Computed values

ilmenite-type MgO3Ti, cadmium atom occupying a titanium lattice site (Cd_{Ti}), dopant: Cd, 25% | PBEsol+U | net spin moment of the cell 1.998 μB | largest spin moment on one atom 0.359 μB
CuInMgTe3 (space group Cm), (010) face, 4.4-Å-thick slab | MS0 | electron affinity 3.50 eV
MgGe2I6 (space group C2/m), sheet, 2 layers | DFT (LDA) | computed band gap 2.20 eV
Zr3PTe14 (space group P1), far pair | r²SCAN+D3(BJ) | shortest distance between the two P atoms 4.815 Å
Tl2HgSnSe4 (space group I-42m), Cu substituting for Hg, 1 in 4 | DFT-r2SCAN | lattice constant a 8.093 Å | lattice constant c 6.921 Å | mean distance from the doped site to its 4 nearest neighbours 2.504 Å | change in volume per atom -2.283 %
Ca5Ir3O12 (space group P-62m) | DFT-r2SCAN | volume 12.1 Å³/atom
Br6Li2Re (space group P-31m) | rVV10 (remark: not the ground state) | bulk modulus 18 GPa
AlCN2Ti4 (space group P6_3/mmc), lead atom occupying an aluminum lattice site (Pb_{Al}), dopant: Pb, 25% | M06-SX | density of states within about 0.4 eV of the Fermi level 0.248 states/eV per atom
Cu4MgP2 (space group P4_2/mnm), (001) face, 7.4-Å-thick slab | DFT-HSE06 (remark: doubtful: it includes the strain energy of another functional's geometry) | surface energy 0.84 J/m2
Pt3RhSb8 (space group R-3), (0001) face, 7.4-Å-thick slab | DFT-r2SCAN | surface energy 1.09 J/m2
Ni2SnTe2 (space group P6_3/mmc), 2D sheet, 3 ML | r²SCAN+D3(BJ) | work function 5.02 eV
Mo4ReS9Te (space group Cm), 2D sheet, 1L | rVV10 | net magnetic moment 0.02 μB/atom